Computed values

We ran r²SCAN on Al$_{12}$Rh$_{4}$Eu$_{3}$ in P6$_{3}$/mmc, hexagonal and found that its unscreened Drude plasma energy is 1.95 eV, its smallest principal value of unscreened ħω_p is 1.32 eV, its lowest plasmon excitation energy is 15.60 eV, its opaque-surface solar absorptance α$_{sol}$ is 48 %, its light transmittance τ$_{v}$ of a 10 nm layer is 26 % and its bandwidth of hyperbolic dispersion is 0.00 eV. When Cs4CuAgAs2 in C2/m is calculated with r²SCAN+rVV10, the B/G ratio is 3.07, the longitudinal speed of sound is 2.40 km/s, the v$_{t}$ is 1.14 km/s, the Debye-averaged speed of sound is 1.28 km/s, the θ$_{D}$ is 117 K and the minimum lattice thermal conductivity is 0.25 W/m·K.